Compound & Symmetry & System & Method & Remark & Vacuum work function [eV] \\
\hline
(100)-oriented YScSb$_{2}$ surface & #59 & 8.4 Å film & MGGAC & - & 4.18 \\
(110)-oriented Zr$_{4}$AgZn surface & #123 & 9.2 Å film & PBEsol & - & 4.09 \\
HfNbMn2 & Fm-3m & (110) surface, 8.7 Å film & mBEEF & - & 4.40 \\
(11-20)-oriented layered LiRhO$_{2}$ surface & - & 6.1 Å film & PBEsol & - & 4.38 \\
ScIrGa2 & P21/m & (001) surface, 14.4 Å film & WC & - & 3.50 \\
(110)-oriented ZrPtPdIn surface & #216 & 9.3 Å film & mBEEF & - & 4.13 \\
Pt4Zn3Ga & I4/mmm & (100) surface, 4.0 Å film & HSE06 & - & 4.79 \\
(10-10)-oriented Ti$_{6}$In$_{2}$O surface & #164 & 10.2 Å film & r2SCAN & - & 4.20 \\
(101)-oriented Ti$_{2}$TaSi$_{2}$ surface & #127 & 9.0 Å film & AM05 & - & 3.52 \\
Sr$_{2}$YCu$_{3}$O$_{6}$ & - & (101) film, about 11 Å thick (on the ordered crystal's own axes), with Ag for the outermost Cu & r2SCAN & - & 3.75 \\
(100)-oriented Hf$_{5}$C$_{4}$N surface & #12 & 14.1 Å film & r2SCAN & - & 4.12 \\
FeCo$_{4}$Ge & - & (100) film, about 15 Å thick (on the ordered crystal's own axes) & LDA & - & 4.20 \\
(100)-oriented TiSiNbGe$_{3}$ surface & #5 & 8.6 Å film & mBEEF & - & 4.48 \\
(11-20)-oriented YScSe$_{2}$ surface & #160 & 7.6 Å film & LDA & - & 3.49 \\
SrAgCu & - & (11-20) film, about 11 Å thick, with Au for the outermost Ag & PBEsol & - & 3.22 \\
Mg$_{3}$Ga$_{2}$Al & - & (010) film, about 7 Å thick ({001} on the underlying tetragonal axes), with In for the outermost Mg & r2SCAN-L & - & 4.13 \\
(0001)-oriented Fe$_{2}$Ga$_{3}$ surface & #164 & 4.9 Å film & PBEsol & - & 4.60 \\
YPd2Si & P63/mmc & (10-10) surface, 3.7 Å film & r2SCAN & - & 3.53 \\
PtAu3 & P4/mmm & (110) surface, 4.1 Å film & PBEsol & - & 5.61 \\
MgNi2In & - & (10-10) film, about 11 Å thick (on the ordered crystal's own axes), with Al for the outermost In & LDA & - & 4.54 \\
(001)-oriented HfPtGe surface & #62 & 7.6 Å film & PBEsol & - & 3.74 \\
(10-11)-oriented V$_{2}$Mo$_{3}$ surface & #166 & 10.8 Å film & PBEsol & - & 3.74 \\
(100)-oriented RuIr$_{3}$Co surface & #12 & 9.7 Å film & vdW-DF2 & - & 4.92 \\
(110)-oriented TiPt$_{2}$Al surface & #123 & 4.0 Å film & HISS+SOC & - & 4.56 \\
(100)-oriented LuFe$_{4}$Ge$_{2}$ surface & #136 & 10.5 Å film & r2SCAN & doubtful & 4.54 \\
(110)-oriented Ta$_{3}$Pt$_{4}$ surface & #139 & 7.1 Å film & optPBE-vdW & - & 4.89 \\
ZrCoPt2 & - & (100) film, about 8 Å thick ({110} on the underlying tetragonal axes), with Fe for the outermost Co & r2SCAN & - & 4.24 \\
(010)-oriented Lu$_{2}$Pt surface & #62 & 4.6 Å film & HSE06 & - & 2.85 \\
(10-10)-oriented AuCu$_{2}$Sn$_{3}$ surface & #164 & 7.3 Å film & PBEsol & - & 4.27 \\
Sr2Au & Pnnm & (001) surface, 4.5 Å film & PBEsol & - & 2.87 \\
(100)-oriented Pd$_{5}$Sn surface & #12 & 16.5 Å film & OFR2 & - & 4.54 \\
(100)-oriented HfPtNiZn surface & #119 & 4.0 Å film & PBEsol & - & 4.33 \\